the reaction MoO(OH)Br2* → MoO2Br2* + H* on Mo/N-terminated β-Mo2N(001)
functional: optB88-vdW//rev-vdW-DF2
remark: the same calculation in rev-vdW-DF2 missed its lab check
activation barrier from the adsorbed reactant: 0.95 eV